First-principles data

compound  symmetry  case  theory  remark  result
amorphous HfO2 bearing 6.7 OH groups per square nanometer  -  Cl atom (in ClOS; bonded to S; accepting an H bond from O) of reacted SOCl2 (split into ClO2S (with O from the slab, on Hf) and Cl (on Hf)), θ = 0.84 nm⁻²  PBEsol ΔSCF on r2SCAN+rVV10 geometries  its lab check passed, but had no case like this; one small patch, and a learned potential made the glass; other products may be lower  Cl 2p3/2 BE (vs. E_vac of the adsorbate-free surface, one-point calibration to experiment) 202.85 eV
amorphous oxide with a metal composition of In:Ga:Zn = 5:1:6  -  In atom (bonded to 4 O; to 5 O without the defect; 2.54 Å from the defect) at an O vacancy holding one H (charge +1; as H on metal; the missing O was bonded to 2 In and 2 Zn; nearest metals Zn at 2.0 Å, In at 2.3 Å, Zn at 2.4 Å, In at 2.5 Å and Zn at 2.9 Å)  DFT-r2SCAN  not checked against measurements; a learned potential made the glass; without the cell's charged background, about 0.2 eV higher per unit of positive charge; with the core hole its sign may differ  initial-state chemical shift of the In 1s binding energy from its mean in the defect-free film 0.37 eV; initial-state In 1s core-level binding energy shift relative to the same atom in the defect-free structure 0.55 eV
dissociative (e,2e) reaction of gas-phase BH yielding B⁺ and atomic H  -  -  CCSD(T)//ωB97X-D3(BJ)  not checked against measurements  reaction threshold energy from thermochemistry at 0 K 11.73 eV
Ge(100)-p(2×2) (bare surface, buckled dimers)  -  SiCl4 adsorbed, 1.28 nm² supercell  transition-state theory on rev-vdW-DF2//r2SCAN+rVV10  this method missed its lab check on desorption  activation energy of non-dissociative desorption at 250 °C (Arrhenius) 0.28 eV; lg(k_des/s⁻¹), molecular desorption, T = 150 °C 12.3; lg(k_des/s⁻¹), molecular desorption, T = 250 °C 12.9
WSi2  I4/mmm  free-standing 1.78 nm thick (101) film, 18 atomic layers, both faces Si-terminated and cut 0.99 Å above the next W layer  DFT-r2SCAN  this method missed its lab check on elements' work functions  electron work function 5.13 eV
CH_ad → Cad + H_ad on Co/Si-terminated CoSi(100)  -  -  rev-vdW-DF2  not checked against measurements; the surface itself rearranges  energy change of the surface reaction, each species adsorbed on its own 1.08 eV
van der Waals heterostructure of monolayer GaSe on polar monolayer Ga2Se3 (α-In2Se3 structure)  -  (1×1)/(1×1) heterostructure, polar layer lattice-matched by strain, upon switching its polarization from away from to toward GaSe  HSE06-D3(BJ) on r2SCAN+rVV10 geometries  not checked against measurements  area-normalised change in total energy 1.11 meV/Å^2; change in electrostatic potential difference (top vacuum minus bottom vacuum) 2.643 V
hexagonal Ti2P  P-62m  after r2SCAN structural relaxation  DFT-HSE06  -  a-axis ρ₀λ figure of merit in the constant-mean-free-path approximation 21.4 ×10⁻¹⁶ Ω m²; c-axis ρ₀λ figure of merit in the constant-mean-free-path approximation 24.3 ×10⁻¹⁶ Ω m²; resistivity scaling figure of merit ρλ (constant-λ approximation, from orientation-averaged σ) 22.3 ×10⁻¹⁶ Ω m²
gas-phase dissociation Si(iPr)F2⁺ → SiF2⁺ + iPr  -  -  ωB97M-V//ωB97X-D3(BJ)  not checked against measurements  ΔE of dissociation at 0 K 4.82 eV
fourth transition state in the aqueous cleavage of the Si-Si bond of Si(SiH3)F2-SiH3 (a cluster model of silicon) by HF2⁻  -  3 further explicit waters, etchant at 1 mol/L, associative path; at this point: 2 H transfers  B3LYP-D4/C-PCM  -  interatomic distance r(Si-Si) for the bond to the departing group 5.815 Å; magnitude of the unstable-mode frequency 689 cm-1
methylated amorphous SiO2 with 2.8 Si-CH3/nm² and 1.4 OH/nm² (model of SiOCH)  -  butyl(dimethylamino)dimethylsilane adsorbed, 1.45 nm² supercell  r2SCAN+rVV10  one patch of a glass that a learned potential made; the slab may have a lower form  shortest distance from the molecule's N to the surface's H 1.60 Å; q_Bader of the adsorbed molecule 0.10 e
gaseous MoCl3I⁻  -  quartet, anion of: trichloroiodomolybdenum  ωB97X-D3(BJ)  -  minimum center–ligand bond length r(Mo–Cl) 2.295 Å; largest Mo–Cl separation between centre and ligand 2.360 Å; d(Mo–I) 2.691 Å; smallest Cl–Mo–Cl valence angle 100 degrees; largest ∠Cl–Mo–Cl 115 degrees; Cl-Mo-I bond angle (min.) 99 degrees
bare (110) face of tungsten  -  bis(tert-butylimido)bis(dimethylamido)molybdenum adsorbed on a full inhibitor layer of butanal (bound by butanal → C4H7O* + ½ H2; 4.0 per nm²), less one molecule per cell,, 1.48 nm² surface unit cell, gas-phase pressure of 10 Pa  transition-state theory on rev-vdW-DF2//r2SCAN+rVV10  not checked against measurements; with estimated vibrations  log10(equilibrium coverage) of the molecularly adsorbed species at 250 °C, as a fraction of sites and with reactions neglected -8.2
monoclinic gallium sesquioxide  -  gallium vacancy paired with a hydrogen interstitial (V_Ga–H_i), charge -1, at a 4-fold site of Ga, Cs symmetry, atom: the defect's H, with 1 O as neighbours  DFT-r2SCAN  -  highest local vibrational mode (LVM) frequency with only this atom allowed to move 3473 cm-1; Einstein-oscillator wavenumber ν̃_E for one atom vibrating along its second-stiffest axis in an otherwise rigid lattice 874 cm-1; Einstein wavenumber along the softest principal axis (all other atoms fixed) 698 cm-1
BaMg2Si2  I4/mmm  r2SCAN structure  r2SCAN + Boltzmann transport with a constant mean free path  this method missed its lab check; the bands' parts of the mean Hall coefficient nearly cancel, so unequal scattering could change even its sign  Hall carrier density at 295 K from the absolute value of the average Hall coefficient 0.710 ×10²² cm⁻³; Hall-effect mobility at 295 K per nm of carrier mean free path 1.36 cm² V⁻¹ s⁻¹
amorphous In-Zn oxide (In:Zn = 5:1)  -  O atom (bonded to 4 In; 3.35 Å from the defect) at an O vacancy (charge 0; the missing O was bonded to 3 In and 1 Zn; nearest metals In at 1.8 Å, Zn at 2.4 Å, In at 2.6 Å, In at 2.7 Å and In at 3.0 Å)  DFT-r2SCAN  such values missed their lab check; a learned potential made the glass; it may ionize in a larger cell  ¹⁷O quadrupole coupling constant (C_Q) -3.41 MHz; electric-field-gradient (EFG) asymmetry η 0.82
L10 PdZn  P4/mmm  after r2SCAN structural relaxation  DFT-r2SCAN  -  ballistic conductance per unit area across the (001) plane 0.923 ×10¹⁵ S/m²; ballistic conductance per unit area across the (100) plane 0.626 ×10¹⁵ S/m²; ballistic conductance per unit area across the (110) plane 0.535 ×10¹⁵ S/m²; ballistic conductance per unit area across the (101) plane 0.700 ×10¹⁵ S/m²; ballistic conductance per unit area across the (111) plane 0.662 ×10¹⁵ S/m²
polar orthorhombic (Pca21) HfO2 with Be on 3.12% of the cation sites and compensating vacancies on 1.56% of the O sites  -  stress-free, one quasi-random Hf31BeO63 cell  DFT-HSE06  not checked against measurements  VRH bulk modulus 202 GPa; GH 107 GPa
gas-phase reaction Y(EtCp)3 + HF → Y(EtCp)2F + EtCpH  -  -  transition-state theory on PBE0-D3(BJ)  not checked against measurements; the reactants first form a complex; the barrier from the reactants' complex may be much higher  log10 of the pseudo-first-order rate constant in s⁻¹ at 100 Pa of co-reactant and 200 °C 6.0; log10 of the pseudo-first-order rate constant in s⁻¹ at 100 Pa of co-reactant and 300 °C 5.3; log10 of the pseudo-first-order rate constant in s⁻¹ at 100 Pa of co-reactant and 400 °C 4.9
amorphous InGaZnO4  -  In atom (bonded to 6 O; 3.24 Å from the defect) at interstitial H (charge -1; as a hydroxyl; nearest metals Zn at 2.3 Å, Ga at 2.5 Å, Zn at 2.8 Å, Ga at 2.9 Å and Ga at 3.2 Å)  DFT-r2SCAN  not checked against measurements; a learned potential made the glass; it may ionize in a larger cell; metals trap two of the electrons, and in HSE06 such forms are almost never as stable as charge +1; includes a lasting rearrangement of the glass; without the cell's charged background, about 0.2 eV higher per unit of positive charge; with the core hole its sign may differ  initial-state chemical shift of the In 1s binding energy from its mean in the defect-free film -0.16 eV; initial-state In 1s core-level binding energy shift relative to the same atom in the defect-free structure 0.03 eV
C14 ReBe2  -  after r2SCAN structural relaxation  LAK + Boltzmann transport with a constant relaxation time  the same calculation in r2SCAN missed its lab check on Hall coefficients for a constant mean free path  ordinary low-field Hall coefficient RH for B ∥ a at 295 K (negative for electrons) 0.192 ×10⁻¹⁰ m³/C; RH (ordinary, B → 0, B ∥ c, T = 295 K, negative if electron-like) -2.00 ×10⁻¹⁰ m³/C; directional mean of the ordinary Hall coefficient for ωcτ ≪ 1 at 295 K (RH < 0 for electrons) -0.540 ×10⁻¹⁰ m³/C
p(2×2) asymmetric-dimer reconstruction of clean Si(100)  -  C atom (bonded to H, N and C; one of 2 alike) of intact adsorbed pyridine, θ = 0.85 nm⁻²  HSE06 ΔSCF on r2SCAN+rVV10 geometries  not checked against measurements; less sure, as electrons probably drifted into a level that the hole pulls down  core-level C 1s binding-energy shift (relative to C bonded to H, N and C in gaseous pyridine) -0.31 eV
1.56 at.% Al-substituted Ge (Fd-3m, impurity density 6.8×10²⁰ cm⁻³)  -  periodic neutral impurities, r2SCAN lattice of the undoped host, spin-orbit coupling neglected, conduction band minimum taken at the L point  HSE06 on r2SCAN geometries  this method missed its lab check  optical bandgap increase with EF lowered rigidly in the undoped host bands to give the same hole count 0.598 eV; optical mass m_opt of the pristine host in the rigid-band approximation (RBA) at equivalent hole doping 0.291 mₑ; ħω_p (unscreened, undoped host in the RBA, equal hole density) 1.80 eV
Ta self-diffusion along the Σ5 (310)[001] symmetric tilt grain boundary in bcc Ta  -  -  DFT-PBEsol  the same calculation in r2SCAN missed its lab check  VFE of Ta 0.94 eV; self-interstitial formation energy in Ta 0.92 eV
gas-phase reaction Sn(NMe2)3 → Sn(NMe2)2 + NMe2  -  -  a collision-limit estimate on ωB97M-V//PBE0-D3(BJ)  not checked against measurements  upper-limit estimate of log10(k∞ / s⁻¹) at T = 200 °C 10.7; upper-limit estimate of log10(k∞ / s⁻¹) at T = 300 °C 12.2
HfZrO4  Pc  Pt on Hf's site, net spin 0 μB at charge -2 and 1 μB at charge -3, in a metastable form at charge -3  DFT-r2SCAN  one charge is never the lowest (negative U); such barriers missed their lab check, and real ones can be far lower  classical e⁻ capture barrier (CCD curve crossing, q_initial = -2) 0.10 eV
antipolar Pbca phase of ZrO2 with 6.25% Si substitution on the cation sublattice  -  coherent with the (001) plane of the polar phase at 0% biaxial strain, in its own most stable orientation, one SQS supercell (Zr30Si2O64)  r2SCAN+rVV10  not checked against measurements  minimum pseudocubic lattice parameter 5.049 Å; middle pseudocubic lattice parameter 5.059 Å; largest pseudocubic lattice parameter 5.306 Å
bare (110) face of GaAs  -  adsorbed product of the step Hf(NMe2)4 → Hf(NMe2)3* + NMe2*, θ = 0.74 nm⁻²  r2SCAN on r2SCAN+rVV10 geometries  the product may have lower forms  E_vac(with adsorbate) − E_vac(without adsorbate) -1.21 eV
the aqueous cleavage of the Ge-Ge bond of GeH(GeH3)F-GeH3 (a cluster model of germanium) by F⁻  -  3 further explicit waters, etchant at 1 mol/L, associative path  PBE0-D3(BJ)/SMD//B3LYP-D4  this method missed its lab check; the change with temperature is unreliable; ωB97M-V's barriers for Ge and SiGe are far above those from measured etch rates  base-10 logarithm of the per-bond Eyring rate in s⁻¹ at 80 °C and an etchant concentration of 1 mol L⁻¹ -8.0
amorphous In-Zn-O with In:Zn = 1:3  -  Zn atom (bonded to 4 O; 3.82 Å from the defect) at an O vacancy (charge 0; the missing O was bonded to 1 In and 3 Zn; nearest metals Zn at 1.7 Å, In at 1.9 Å, Zn at 1.9 Å, Zn at 2.2 Å and Zn at 3.0 Å)  LAK on r2SCAN geometries  such values missed their lab check; a learned potential made the glass; it may ionize in a larger cell  ⁶⁷Zn quadrupolar coupling constant C_Q -21.2 MHz
β-Si3N4(10-10) after adsorption of 13.6 chlorine atoms per nm² on the clean surface  -  1.32 nm² surface cell  r2SCAN+rVV10  a rebuilt layer, which a real surface needn't reach  modification-induced vacuum level shift, measured against the potential deep inside the slab 0.14 eV
polar orthorhombic (Pca21) Hf0.5Zr0.5O2 with La on 6.25% of the cation sites and P on 6.25% of the cation sites  -  stress-free, one quasi-random Hf14Zr14La2P2O64 cell, single domain, axis 1 the long one and 3 along the polarization as counted from fluorite  r2SCAN+rVV10  not checked against measurements; the polar phase is strongly distorted; a more distorted form of the stress-free polar phase is lower; functionals disagree widely  piezoelectric strain coefficient d33,f of a laterally clamped film, along c -5.73 pm/V